Simulation summary

When RuRh₂Zn in No. 65 is calculated with MACE-MPA-0 (machine-learned potential) (remark: without LO-TO splitting), the highest zone-center phonon frequency is 204 cm⁻¹.

We ran r²SCAN on Cd₂Zn₂SeS₃ in No. 5 (remark: without LO-TO splitting) and found that its highest zone-center phonon frequency is 308 cm⁻¹.

When InSbSSe₂ in No. 156 (sheared by +1.5% between the [11-20] and [1-100] axes) is calculated with PET-OMAD-S+D3(BJ) (machine-learned potential) (remark: without LO-TO splitting), the highest zone-center phonon frequency is 236 cm⁻¹.

When LiCuHfBr6 in R3 (+2.25% shear strain between [1-100] and [0001]) is calculated with HSE06+D3(BJ) (remark: without LO-TO splitting), the highest zone-center phonon frequency is 264 cm⁻¹.